Calculated properties

With GGA-PBE, we obtain for SnInAg2 (P2/c, monoclinic) (periodic 2/2 multilayer) an electronic DOS in a window of about ±0.4 eV centered on the Fermi energy of 0.334 states/eV per atom.